PBEsol run on InTe [Fm-3m], under 1 GPa pressure finished: density of states within about 0.2 eV of the Fermi level = 0.438 states/eV per atom, mean Fermi velocity = 10.58 10⁵ m/s